r2SCAN ΔSCF on r2SCAN+rVV10 geometries predicts that a P atom (in C2H6O3P; bonded to 3 O, and to O of the surface) of the adsorbed product of the step O-H* + PO(OMe)3 → O-PO(OMe)2* + MeOH on α-cristobalite SiO2(101) with 4.9 Q³ silanols/nm² (adsorbate coverage of 0.61 per nm²) (remark: its lab check passed, but had no case like this; the product may have lower forms) has a P 2p3/2 core-level binding energy (CLBE, from the surface's pre-adsorption vacuum level, aligned to one measured peak) of 140.25 eV. PBEsol ΔSCF on r2SCAN+rVV10 geometries gives a P atom (bonded to 3 H, and to Ge of the surface) of intact adsorbed PH3 on adsorbate-free Ge(100) with buckled Ge-Ge dimers in a p(2×2) arrangement (adsorbate coverage of 0.78 per nm²) (remark: its lab check passed, but had no case like this) a P 2p3/2 core-level binding energy (CLBE, from the surface's pre-adsorption vacuum level, aligned to one measured peak) of 136.32 eV.